Compound, Symmetry, Theory, Result
NaPbIF2, Cmcm, r²SCAN shifted to the HSE06 gap, refractive index at long wavelengths 1.99; electronic permittivity 3.96; refractive index at 589 nm 2.06; birefringence at long wavelengths 0.097; birefringence at 589 nm 0.122; Abbe number 19
Mn2NiPtSb2, R3m, DFT-r2SCAN, plasma frequency 4.84 eV; rms Fermi velocity 7.32 ×10⁵ m/s; resistivity times mean free path 16.2 ×10⁻¹⁶ Ω m²; lowest plasma frequency 4.45 eV; highest plasma frequency 5.02 eV; resistivity times mean free path along best axis 15.0 ×10⁻¹⁶ Ω m²